At the transition-state theory on HSE06-D3(BJ)//r2SCAN+rVV10 level, the reaction Ru(EtCp)* + H2 → RuH(EtCp)* + H* (with that H on an atom that held the fragment) on methylated amorphous SiO2 (a model of SiOCH), with 2.8 Si-CH3 and 1.4 OH per nm², carrying the product of O-H* + Ru(EtCp)(NC4H4) → O-Ru(EtCp)* + pyrrole (1.45 nm² cell, gas at 10 Pa) (remark: not checked against measurements; one patch of a glass that a learned potential made; the reference surface relaxed to a lower form; the slab may have a lower form) shows an Arrhenius activation energy of the surface reaction starting from the adsorbed state at 250 °C of 0.95 eV, a log10[k(250 °C)/s⁻¹] for the adsorbed precursor state reacting of 3.9, a log10(k_rev/s⁻¹) at 250 °C of 12.8 and a log10(forward TOF / s⁻¹) at 250 °C, without the back reaction of -1.4.

At the transition-state theory on rev-vdW-DF2//r2SCAN+rVV10 level, the reaction O-H* + MoF6 → O-MoF5* + HF on OH/H-terminated Si0.5Ge0.5(100) (Si-OH and Ge-H on every dimer, alternating from side to side along the row) (A = 1.22 nm², P = 10 Pa) (remark: this method missed its lab check on sticking probabilities; an electron probably moves on adsorption; one random arrangement of the alloy) shows an Arrhenius activation energy of the surface reaction starting from the adsorbed state at 250 °C of 0.54 eV and a log10[k(250 °C)/s⁻¹] for the adsorbed precursor state reacting of 5.9.

At the transition-state theory on HSE06-D3(BJ)//r2SCAN+rVV10 level, the reaction Ru(PhEt)* + H2 → RuH(PhEt)* + H* (with that H on an atom that held the fragment) on amorphous WO3 with 4.1 OH per nm² (a model of tungsten's native oxide), carrying the product of Ru(PhEt)(Et-chd) → Ru(PhEt)* + Et-chd (A = 1.46 nm², P = 10 Pa) (remark: not checked against measurements; a lower path may exist; its electronic state is in doubt; one patch of a glass that a learned potential made; the precursor's own reaction is doubtful) shows an Arrhenius activation energy of the surface reaction starting from the adsorbed state at 250 °C of 0.72 eV, a log10[k(250 °C)/s⁻¹] for the adsorbed precursor state reacting of 5.3, a log10(k_rev/s⁻¹) at 250 °C of 6.5 and a log10(forward TOF / s⁻¹) at 250 °C, without the back reaction of -2.4.

According to transition-state theory on r2SCAN+rVV10, the reaction SiH3(NSi2H6) → SiH2(NSi2H6)* + H* at a full inhibitor layer of butanethiol (bound by BuSH → C4H9S* + ½ H2; 5.6 per nm²), less one molecule per cell, on bare TiN(100) (1.78 nm² cell, gas at 10 Pa) (remark: not checked against measurements; its electronic state is in doubt; the reference layer relaxed to a lower form; with estimated vibrations) has an Arrhenius activation energy of the surface reaction starting from the adsorbed state at 250 °C of 1.41 eV, a log10 of the attempt frequency for reaction from the adsorbed state in s⁻¹ at 250 °C of 8.5 and a log10[k(250 °C)/s⁻¹] for the adsorbed precursor state reacting of -5.1.

At the transition-state theory on optB88-vdW//r2SCAN+rVV10 level, the reaction O-H* + HfCpCl3 → O-HfCl3* + CpH (HfCpCl3 = trichloro(cyclopentadienyl)hafnium) on Ru(0001) surface covered by disordered RuO2 with 3.8 OH/nm² (Ru native-oxide model) (A = 1.57 nm², P = 10 Pa) (remark: r2SCAN+rVV10 missed its lab check on sticking probabilities; a structure isn't fully relaxed; includes a change of the surface's moments; its electronic state is in doubt; one patch of a glass that a learned potential made) shows an Arrhenius activation energy of the surface reaction starting from the adsorbed state at 250 °C of 0.87 eV and a log10[k(250 °C)/s⁻¹] for the adsorbed precursor state reacting of 5.0.

At the transition-state theory on rev-vdW-DF2//r2SCAN+rVV10 level, the reaction Ru(EtCp)2 → C14H17Ru* + H* (by C-H scission; Ru(EtCp)2 = bis(ethylcyclopentadienyl)ruthenium) at a full inhibitor layer of aniline (bound by aniline → C6H6N* + H*; 2.7 per nm²) on bare NiSi(010), in the setting Pnma, whose b is the shortest axis (1.13 nm² cell, gas at 10 Pa) (remark: not checked against measurements; from a constrained structure, not a true saddle; the slab has a lower form; the top may be a constrained point on the way into the layer; with estimated vibrations) shows an Arrhenius activation energy of the surface reaction starting from the adsorbed state at 250 °C of 1.71 eV, a log10[k(250 °C)/s⁻¹] for the adsorbed precursor state reacting of -3.4, a log10(k_rev/s⁻¹) at 250 °C of -0.9 and a log10 of the probability of reaction per gas-surface collision at 250 °C of -14.1.

At the transition-state theory on HSE06-D3(BJ)//r2SCAN+rVV10 level, the reaction MoOCl4 → MoOCl4 (which only trades Cl with the surface, and is left with no bond to it) on Si(100)-(2×1), with one Cl on each dimer atom (1.18 nm² cell, gas at 10 Pa) (remark: r2SCAN+rVV10 missed its lab check on sticking probabilities; the saddle covers only part of the step) shows an Arrhenius activation energy of the surface reaction starting from the adsorbed state at 250 °C of 1.08 eV, a log10[k(250 °C)/s⁻¹] for the adsorbed precursor state reacting of 1.3 and a log10(forward TOF / s⁻¹) at 250 °C, without the back reaction of -6.8.

According to transition-state theory on rev-vdW-DF2//r2SCAN+rVV10, the reaction HfCl4 → HfCl3* + Cl* at a full inhibitor layer of (dimethylamino)trimethylsilane (bound by SiMe3(NMe2) → SiC3H9* + C2H6N*; 1.1 per nm²) on (0001) face of ruthenium with atomic oxygen adsorbed in one of every four hcp hollows (2×2 periodicity) (A = 1.76 nm², P = 10 Pa) (remark: not checked against measurements; with estimated vibrations) has an Arrhenius activation energy of the surface reaction starting from the adsorbed state at 250 °C of 0.30 eV, a log10[k(250 °C)/s⁻¹] for the adsorbed precursor state reacting of 10.2, a log10(k_rev/s⁻¹) at 250 °C of 12.4 and a log10(forward TOF / s⁻¹) at 250 °C, without the back reaction of 4.1.